Task: estimate the DFT-r2SCAN result for Tl2NpF6 [Cmcm].
Answer: net spin moment 0.0 μ_B/atom

Task: estimate the DFT-r2SCAN result for Sc2VRu5B2 [P4/mbm].
Answer: average volume per atom 13 Å^3/atom

Task: estimate the r2SCAN+U result for Ba2Cu2FeF12 [P-1].
Answer: shortest Cu–F bond length 1.86 Å, shortest Fe–F bond length 1.90 Å and shortest Ba–F bond length 2.70 Å

Q: What does DFT-r2SCAN give for Sc3IrGa3Sn2 [P-62m]?
A: The shear modulus is 54.3 GPa, the modulus of elasticity in tension is 136 GPa, the negative ratio of transverse to axial strain is 0.25, the ρ is 7.30 g/cm^3, the hydrostatic bulk modulus is 90.3 GPa and the elastic anisotropy (universal index) is 0.24.

Q: What does DFT-r2SCAN give for Ca2Ag4InSn3 [P-4m2]?
A: The resistivity–mean free path product along the worst axis is 22.6 ×10⁻¹⁶ Ω m².

Task: estimate the DFT-r2SCAN result for MgIr6Si4 [P-6m2].
Answer: ε_2 at 0.5 eV excluding the intraband (Drude) term 47, ε_2 at 0.75 eV excluding the intraband (Drude) term 22, ε_2 at 1 eV excluding the intraband (Drude) term 20, ε_2 at 1.25 eV excluding the intraband (Drude) term 23, ε_2 at 1.5 eV excluding the intraband (Drude) term 26 and ε_2 at 2 eV excluding the intraband (Drude) term 19

Task: estimate the DFT-r2SCAN result for tin-119 Mössbauer spectra of Pt6TlSn [P4/mmm].
Answer: Sn IS vs. CaSnO3 or SnO2 1.40 mm/s, quadrupolar splitting for Sn 0.14 mm/s, EFG tensor eigenvalue V_zz for Sn -1.65 ×10²¹ V/m² and asymmetry parameter of the electric field gradient at Sn 0.00

Task: estimate the DFT-r2SCAN result for Au3In4 [C2/m].
Answer: resistivity–mean free path product along the worst axis 15.5 ×10⁻¹⁶ Ω m²

Q: What does DFT-r2SCAN give for Sc2PdCuGa4 [Amm2]?
A: The plasma energy is 3.28 eV, the Fermi velocity v_F (rms) is 4.74 ×10⁵ m/s, the electrical resistivity times electron MFP is 24.7 ×10⁻¹⁶ Ω m², the smallest intraband plasma frequency is 2.33 eV, the largest intraband plasma frequency is 3.72 eV and the product of bulk resistivity and mean free path (ρ_0λ) along the optimal axis is 19.2 ×10⁻¹⁶ Ω m².

Q: What does r2SCAN+rVV10 give for K2NaYCl6 [P21/c]?
A: The number of 3p electrons per potassium atom in filled states is 6.0, the barycentre of the filled part of the K 3p band referenced to the valence band edge E_v is -10.82 eV, the number of 4d electrons per yttrium atom in filled states is 1.6, the number of 3p electrons per chlorine atom in filled states is 5.6 and the barycentre of the filled part of the Cl 3p band referenced to the valence band edge E_v is -0.82 eV.

Task: estimate the r2SCAN+rVV10 result for Rb2CdPH [P21/m].
Answer: m_e* along b 0.32 mₑ, m_e* at 5° from a 0.46 mₑ and electron effective mass at 5° from the normal to the ab plane 0.49 mₑ

Q: What does DFT-r2SCAN give for La4RhGe [P21/m]?
A: The average partial charge on lanthanum by Bader partitioning is 1.00 e, the average partial charge on rhodium by Bader partitioning is -2.07 e and the average partial charge on germanium by Bader partitioning is -1.92 e.

Q: What does DFT-r2SCAN give for Cu6MnWSe8 [P-4m2]?
A: The calculated SOC-corrected band gap is 0.00 eV.

Task: estimate the DFT-r2SCAN result for MnAl3 [Pmmn].
Answer: number of 3d electrons per manganese atom in filled states 5.9, E_F-referenced center of mass of the occupied Mn 3d partial DOS -2.45 eV, number of 3p electrons per aluminum atom in filled states 2.3 and E_F-referenced center of mass of the occupied Al 3p partial DOS -4.41 eV

Q: What does DFT-r2SCAN give for LaAuGe [P63mc]?
A: The shortest Au–Ge bond length is 2.61 Å and the shortest La–Ge bond length is 3.20 Å.

Task: estimate the r2SCAN+rVV10 result for C10H8N4O2 [P21/c].
Answer: average Bader volume of C 8.5 Å^3, average Bader volume of H 5.7 Å^3, average Bader volume of O 13.4 Å^3 and average Bader volume of N 18.3 Å^3

Q: What does r2SCAN+rVV10 give for TlTe [I4/mcm]?
A: The reflectivity at 450 nm is 51 %, the reflectivity at 550 nm is 48 %, the reflectivity at 633 nm is 48 % and the reflectivity at 650 nm is 48 %.

Task: estimate the DFT-r2SCAN result for spinel CuFeCr4S8.
Answer: average partial charge on copper by Bader partitioning 0.61 e, average partial charge on iron by Bader partitioning 1.22 e, average partial charge on chromium by Bader partitioning 1.40 e and average partial charge on sulfur by Bader partitioning -0.93 e

Q: What does DFT-r2SCAN give for NaCu3Te2 [R-3m]?
A: The average partial charge on sodium by Bader partitioning is 0.84 e, the average partial charge on copper by Bader partitioning is 0.18 e and the average partial charge on tellurium by Bader partitioning is -0.70 e.

Q: What does r2SCAN+rVV10 give for SrSnSb2 [I4/mcm]?
A: The reflectance dip wavelength is 440 nm and the reflectance at the local minimum of the reflection spectrum is 45 %.

Task: estimate the DFT-r2SCAN result for Y3Sc2 [C2/c].
Answer: number of 4d electrons per yttrium atom in filled states 2.2, E_F-referenced center of mass of the occupied Y 4d partial DOS -1.03 eV, number of 3d electrons per scandium atom in filled states 1.7 and E_F-referenced center of mass of the occupied Sc 3d partial DOS -0.85 eV

Task: estimate the r2SCAN with spin–orbit coupling result for YBiO2S [P21/m].
Answer: valence-band spin-splitting energy 0.00 meV, valence-band linear Rashba/Dresselhaus spin-splitting coefficient 0.00 eV Å, magnitude of the conduction-band spin splitting 0.00 meV and CB spin-splitting coefficient α 0.00 eV Å

Q: What does DFT-r2SCAN give for NbMo3Mn8 [P3m1]?
A: The EFG tensor eigenvalue V_zz for Nb is 4.09 ×10²¹ V/m², the asymmetry parameter of the electric field gradient at Nb is 0.75, the magnitude of C_Q(Nb) is 31.7 MHz and the highest ν_NQR(Nb) is 5.03 MHz.

Q: What does DFT-r2SCAN give for Ti5AgSb3 [P63/mcm]?
A: The net spin moment is 0.1 μ_B/atom.